Simulation summary

We ran r²SCAN on r²SCAN+rVV10 geometries on a surface O atom (bonded to Ga, and to Si of the adsorbate; 0.3 Å below the adsorbate-free surface's top heavy atom; one of 2 alike) beside the adsorbed product of the step O-H* + O-SiH3* → (O)2SiH2* + H2 (earlier: SiH3(NiPr2) binds at O-H and loses NiPr2 as HNiPr2) on a-InGaZnO₄ with OH coverage of 6.9 nm⁻² (at a coverage of 0.86/nm²) (remark: one small patch, and a learned potential made the glass; the surface is metastable, as it has a lower form; the product may have lower forms) and found that its ground-state q_Bader(O) is -1.48 e, its final-state Bader charge of O, including the core-hole charge is -0.84 e and its spread of the O 1s initial-state shifts across like atoms (highest minus lowest) is 0.12 eV.

When the gas-phase dissociation Rh(iPr-amd)⁺ → Rh + iPr-amd⁺ (rearranged) (iPr-amd: N,N'-diisopropylacetamidinato) is calculated with ωB97M-V//ωB97X-D3(BJ) (remark: not checked against measurements; a ground state's spin is unsure; an atom's spin-orbit lowering may be too small), the ΔE of dissociation at 0 K is 2.53 eV.

When a vacancy of O next to interstitial H in HfZrO4 [Pc] (polar orthorhombic phase, Hf and Zr in alternate (001) planes, charge -2, spin 1/2, on the O site with 1 Hf and 2 Zr at a mean 2.11 Å, about C1 symmetry, nucleus: O with 1 Hf at 2.09 Å and 2 Zr at 2.10 to 2.13 Å, 3.59 Å from the atom with the most spin) is calculated with r²SCAN on HSE06 geometries (remark: in a test radical the isotropic part was over 25% off the all-electron value), the isotropic part of the ¹⁷O hyperfine tensor is -7.85 MHz and the anisotropic ¹⁷O hyperfine coupling constant b (A∥ = a + 2b) is -3.87 MHz.

We ran r²SCAN+rVV10 on the band of the antisymmetric N-H stretch of NH2 bonded to Al and Hf (one mode per cell) at the reacting site after the step N-H* + HfCl4 → N-HfCl3* + HCl on AlN(10-10), with one NH2 on each top Al and one H on each top N (0.9 nm² cell) (remark: not checked against measurements; noisy force constants; the product may have lower forms) and found that its IR band intensity per simulation cell (electric field along the surface normal) is 0.0 km/mol.

We ran transition-state theory on ωB97M-V//r²SCAN+rVV10 on the reaction SiH2Cl* → SiH* + HCl(g) (elimination from an adsorbed fragment; the group's Cl leaves with one of its own H atoms) at two bonded surface atoms (Si-SiH2Cl and Si-H) on otherwise H-covered Si(110) (1.25 nm² cell) (remark: not checked against measurements; the products lie above the transition state) and found that its log₁₀ of the first-order rate constant for barrier crossing at 400 °C, in s⁻¹ is -9.1, its log₁₀ of the first-order rate constant for barrier crossing at 600 °C, in s⁻¹ is -3.9, its log₁₀ of the first-order rate constant for barrier crossing at 800 °C, in s⁻¹ is -0.7 and its log₁₀ of the first-order rate constant for barrier crossing at 1000 °C, in s⁻¹ is 1.6.

When a 5-atom Ni cluster on bare β-Si3N4(0001) (lowest form found, unreacted with the surface) is calculated with rev-vdW-DF2 (remark: the same calculation in r2SCAN+rVV10 missed its lab check; the program warned about an electronic state; the surface is metastable, as it has a lower form), the per-atom atomisation energy of the adsorbed cluster into gas-phase atoms, leaving the clean slab is 4.55 eV.

When interstitial H in amorphous In-Ga oxide (In:Ga = 2:1) (180-atom sample no. 3) is calculated with DD-PBE0 + transition-state theory with r²SCAN prefactors (remark: a learned potential made the glass; the activation energy is too high, to judge by measurements), the log D (base 10, D in cm²/s) for the +1 charge state at 100 °C is -20.7, the log D (base 10, D in cm²/s) for the +1 charge state at 200 °C is -16.6, the log D (base 10, D in cm²/s) for the +1 charge state at 300 °C is -13.8 and the log D (base 10, D in cm²/s) for the +1 charge state at 400 °C is -11.9.

When paired Ni and Al vacancies in trigonal Ni₂Al₃ [P3̄m1] is calculated with r²SCAN + transition-state theory with r²SCAN vibrations (remark: this method missed its lab check on diffusion in compounds; a lower path may exist), the lg D of the defect itself, ⊥ c, 300 °C, D in cm² s⁻¹ is -15.7.

When one impact of a neutral 14 eV Ar atom on graphite(0001) (incident at 60° from the normal, on a line that passes 1.38 Å from C at the top and 1.31 Å from C at the top, slab at 0 K, at the moment of the greatest force on the projectile) is calculated with r2SCAN (remark: not checked against measurements; one trajectory, not a mean), the potential energy relative to the slab at rest and the projectile at infinity is 2.66 eV.

When a free-standing 0.64 nm diameter [100] nanowire of NiSi [Pnma] (14 atoms per repeat, as Ni7Si7) is calculated with PBEsol on rescaled r²SCAN geometries (remark: not checked against measurements; partly reconstructed from the ideal cut), the energy ΔE above the bulk crystalline phase (T = 0 K) is 0.954 eV per atom and the effective surface energy γ_eff at 0 K (excess energy per nominal area) is 2.08 J/m².

When the Σ99 (7 7 10)[1-10] symmetric tilt grain boundary in bcc W is calculated with r2SCAN (remark: this method missed its lab check), the grain boundary energy per unit area is 2.557 J/m² and the excess volume per area, ΔV/A is 0.24 angstrom.

We ran HSE06 on titanium-site gold (Au_Ti) in rutile (titanium dioxide) and found that its nearest-neighbour distance dNN of Au (neighbour: O), charge -3 is 2.16 angstrom and its magnitude of the Au displacement from its lattice site for defect charge -3 is 0.01 angstrom.

When free-OH-terminated a-SiO₂ with 4.1 HF/nm² adsorbed (rearranged structure) (1.45 nm² slab cell) is calculated with r²SCAN+rVV10 (remark: a rebuilt layer, which a real surface needn't reach; one patch of a glass that a learned potential made), the change in vacuum level on surface modification, aligned to the potential in the slab interior is 0.15 eV.

We ran PBEsol on an adsorbed antimony cluster of 6 atoms on clean α-Al₂O₃(0001) (adsorption only, no surface reaction) (remark: the same calculation in r2SCAN+rVV10 missed its lab check; the flat form isn't level) and found that its energy of the heaped or upright form less the flat-lying form is -0.71 eV.

We ran rev-vdW-DF2 on H in place of one Ni atom 4.2 Å below the Al/Ni-terminated NiAl(110) surface (H sits at the side of the vacancy, whose formation is included) and found that its signed vertical distance of H above the clean slab's top atoms is -3.28 angstrom, its distance of H from the ideal lattice position is 1.25 angstrom, its shortest d(H–Ni) is 1.56 angstrom, its Bader effective charge of H is -0.63 e and its maximum host-atom displacement is 0.07 angstrom.

We ran r2SCAN on sulfur at the [11̄0] tilt Σ11 (113) symmetric coincidence-site-lattice grain boundary in FCC Ir (area per solute atom of 0.86 nm²) (remark: this method missed its lab check) and found that its solute segregation energy to the lowest-energy site from a substitutional site in bulk Ir (negative if bound) is -0.90 eV.